First-principles data

BaMgMnN2 (P4/nmm)
functional: HSE06 hybrid DFT
theoretical E_gap: 0.5 eV

Y2Mn3P4 (#166)
functional: r2SCAN+rVV10
maximum atomic magnetic moment μ_max: 4.18 μB
magnetic polarization J: 0.00 T
magnitude of the spin polarisation P at the Fermi energy: 0.00 %
E(lowest non-FM order) − E(FM): -194 meV per magnetic atom

Al3SbAs2 (#44)
functional: HSE06 hybrid DFT
theoretical smallest direct gap: 1.64 eV

Sc2CoP (#38)
functional: r2SCAN meta-GGA
ΔHf: -1.0 eV per atom

(ClO2F)(ClOF3) (#62)
functional: r2SCAN+rVV10
mean atomic volume: 15 Å^3/atom

MgV2O6 (C2/m)
functional: r2SCAN+rVV10
modulus of elasticity in shear: 54 GPa
elastic modulus (E): 136 GPa

AlPO4 (I-4)
functional: r2SCAN meta-GGA
ΔHf: -2.5 eV per atom
experimental value: AlPO4 (phase not stated): formation enthalpy -1733.8 kJ/mol, or -2.9949 eV/atom (single crystal, 298 K)

barringerite (Fe2P), (10-10)-oriented surface
functional: r2SCAN meta-GGA
work function Φ: 4.7 eV